Computed values

* LaZn3As3 (P63/m): r²SCAN+rVV10 absolute value of eQV_zz/h at the zinc nucleus 22.4 MHz, highest zero-field quadrupole resonance frequency of the Zn nuclei 6.71 MHz, V<sub>zz</sub>(As) 5.50 ×10²¹ V/m², asymmetry parameter of the electric field gradient at As 0.85, absolute value of eQV_zz/h at the arsenic nucleus 41.3 MHz, highest zero-field quadrupole resonance frequency of the As nuclei 23.0 MHz
* HfNb (P21/m): DFT (r2SCAN) absolute value of eQV_zz/h at the niobium nucleus 24.3 MHz, highest zero-field quadrupole resonance frequency of the Nb nuclei 3.75 MHz
* AlTaO<sub>4</sub> (aluminum orthotantalate) (P2<sub>1</sub>/c, #14): DFT (r2SCAN) absolute value of eQV_zz/h at the tantalum nucleus 2139 MHz, highest zero-field quadrupole resonance frequency of the Ta nuclei 454 MHz
* BaZnBe<sub>2</sub>F<sub>8</sub> (C2/m, #12): DFT (r2SCAN) absolute value of eQV_zz/h at the zinc nucleus 13.7 MHz, highest zero-field quadrupole resonance frequency of the Zn nuclei 4.01 MHz, V<sub>zz</sub>(Be) -0.132 ×10²¹ V/m², asymmetry parameter of the electric field gradient at Be 0.17, absolute value of eQV_zz/h at the beryllium nucleus 0.169 MHz, highest zero-field quadrupole resonance frequency of the Be nuclei 0.085 MHz
* Zr<sub>3</sub>Mn<sub>2</sub>Pd (P4/mmm, #123): DFT (r2SCAN) absolute value of eQV_zz/h at the palladium nucleus 55.6 MHz, highest zero-field quadrupole resonance frequency of the Pd nuclei 16.7 MHz
* K<sub>4</sub>AuOBr (Cmcm, #63): r²SCAN+rVV10 absolute value of eQV_zz/h at the bromine nucleus 14.6 MHz, highest zero-field quadrupole resonance frequency of the Br nuclei 7.29 MHz
* Rb2LaNb2O7Cl (P4/mmm): DFT (r2SCAN) absolute value of eQV_zz/h at the lanthanum nucleus 20.4 MHz, highest zero-field quadrupole resonance frequency of the La nuclei 4.37 MHz, V<sub>zz</sub>(Nb) -4.30 ×10²¹ V/m², asymmetry parameter of the electric field gradient at Nb 0.00, absolute value of eQV_zz/h at the niobium nucleus 33.3 MHz, highest zero-field quadrupole resonance frequency of the Nb nuclei 5.55 MHz
* wurtzite lithium chloride: DFT (r2SCAN) absolute value of eQV_zz/h at the chlorine nucleus 0.251 MHz, highest zero-field quadrupole resonance frequency of the Cl nuclei 0.126 MHz